{"compound": "AlCoRuNb", "space_group": "F-43m, No. 216", "method": "DFT-PBEsol", "energy of formation [eV per atom]": -0.5}
{"compound": "TaGaO4", "space_group": "C2/m, No. 12", "method": "OFR2", "hole mass (harmonic mean over directions) [m_e]": 2.695}
{"compound": "InRbP", "space_group": "C2/m, No. 12", "method": "DFT-PBEsol", "remark": "doubtful", "mean electronic relative permittivity": 9.502, "long-wavelength refractive index (mean over directions)": 3.083}
{"compound": "HoPo", "space_group": "I4/mmm, No. 139", "system": "(001) biaxial strain, ε = +1%", "method": "hybrid DFT (HSE06)", "theoretical band gap [eV]": 0.0}
{"compound": "TaIrCo2", "space_group": "Amm2", "method": "vdW-DF-C09", "remark": "doubtful: it includes the strain energy of another functional's geometry", "energy of formation [eV per atom]": -0.4}
{"compound": "Pd2S3", "space_group": "R-3m, No. 166", "method": "SG4", "density of states within about 0.2 eV of the Fermi level [states/eV per atom]": 0.314}
{"compound": "β-Nb2C", "space_group": "P-31m, No. 162", "system": "sheared by +3.38% between the [11-20] and [1-100] axes", "method": "WC", "density of states within about 0.2 eV of the Fermi level [states/eV per atom]": 0.449}
{"compound": "SiSn", "space_group": "F-43m, No. 216", "method": "DFT (r2SCAN)", "density [g/cm³]": 4.481, "mean distance to the nearest neighbour [Å]": 2.604, "lattice constant a [Å]": 6.015, "shortest distance from Sn to another atom [Å]": 2.604}
{"compound": "Rh2CoSe2S2", "space_group": "Imma, No. 74", "method": "DFT (r2SCAN)", "volume [Å³ per atom]": 17}
{"compound": "K2SrPbSn2O7", "space_group": "P3", "method": "DFT (r2SCAN)", "onset of strong absorption (10 per μm) [eV]": 3.437, "reflectance at 589 nm [%]": 10.14, "refractive index at 589 nm": 1.934, "extinction coefficient at 589 nm": 0.000, "refractive index at 193 nm": 1.620, "extinction coefficient at 193 nm": 0.625}
{"compound": "GaTiMoC", "space_group": "P-3m1, No. 164", "method": "DFT-PBEsol", "bulk modulus [GPa]": 180}
{"compound": "Ni2In-type CaH2", "space_group": "P6_3/mmc, No. 194", "system": "input structure: Cmcm, No. 63", "method": "DFT (LDA)", "onset of strong absorption (10 per μm) [eV]": 2.216, "reflectance at 589 nm [%]": 25.15, "refractive index at 589 nm": 2.966, "extinction coefficient at 589 nm": 0.348, "refractive index at 193 nm": 1.078, "extinction coefficient at 193 nm": 1.478}
{"compound": "Al5Co2Ti", "space_group": "I4/mmm, No. 139", "method": "BEEF-vdW", "energy of formation [eV per atom]": -0.5}
{"compound": "CoFeRu4Sc6", "space_group": "P4/mmm, No. 123", "system": "ε = +3% along [100], all other strain components zero", "method": "optB88-vdW", "net moment [μB per atom]": 0.1}
{"compound": "AuSr2AsO6", "space_group": "C2/m, No. 12", "method": "hybrid DFT (HSE06)", "volume [Å³ per atom]": 13}
{"compound": "CrLiCs2Br6", "space_group": "P-3m1, No. 164", "system": "parallel spins", "method": "DFT-PBEsol", "lattice constant a [Å]": 7.445, "lattice constant c [Å]": 6.332, "density [g/cm³]": 4.393, "mean distance to the nearest neighbour [Å]": 2.761}
{"compound": "Sb2O2Se", "space_group": "Immm, No. 71", "method": "DFT (r2SCAN)", "lattice constant a [Å]": 3.834, "lattice constant b [Å]": 4.145, "lattice constant c [Å]": 13.04, "density [g/cm³]": 5.680, "mean distance to the nearest neighbour [Å]": 2.375, "shortest distance from Se to its first shell of neighbours [Å]": 2.872}
{"compound": "TiHfAsSb", "space_group": "P6_3mc, No. 186", "method": "OFR2", "density of states within about 0.2 eV of the Fermi level [states/eV per atom]": 0.661}
{"compound": "PtZrS4", "space_group": "P2/m, No. 10", "system": "(100) biaxial strain, ε = +2%", "method": "rev-vdW-DF2", "hole mass (harmonic mean over directions) [m_e]": 0.597, "energy relative to the unstrained cell [meV/atom]": 6.555, "mean in-plane stress, positive in tension [GPa]": 2.610}
{"compound": "Al2FeSc6", "space_group": "P-62m, No. 189", "method": "SOGGA", "volume [Å³ per atom]": 20}
{"compound": "PdMoTiHf", "space_group": "P4mm, No. 99", "system": "+3.6% (001) biaxial strain, out-of-plane dimension fixed", "method": "hybrid DFT (HSE06)", "density of states within about 0.2 eV of the Fermi level [states/eV per atom]": 0.497, "mean Fermi velocity [10⁵ m/s]": 5.539}
{"compound": "Rh5Fe", "space_group": "P4/mmm", "method": "optB88-vdW", "remark": "not the ground state", "density of states within about 0.2 eV of the Fermi level [states/eV per atom]": 1.278, "spin polarisation near the Fermi level [%]": 3.50, "largest spin moment on one atom [μB]": 2.485}
{"compound": "BiCuO2", "space_group": "P2_1/m, No. 11", "system": "-2.25% (001) biaxial strain, out-of-plane dimension fixed", "method": "DFT-PBEsol", "lowest optical phonon at the zone centre (negative if imaginary) [cm⁻¹]": 71.54}
{"compound": "GaAlCa2N2", "space_group": "P4mm, No. 99", "method": "DFT-PBEsol", "theoretical band gap [eV]": 0.0}